DFT results

With PBEsol, we obtain for W₃Te [Pm3̄n] a bulk modulus B of 248 GPa. With PBEsol, we obtain for TaRhNiMn [I4̄m2] (remark: not the ground state) a bulk modulus B of 209 GPa. With AFQMC, we obtain for Mg2C [Fm-3m] a bulk modulus B of 95 GPa. Experimentally, it has a bulk modulus of 87 GPa (cubic). With PBEsol, we obtain for half-Heusler LiCaP a bulk modulus B of 44 GPa.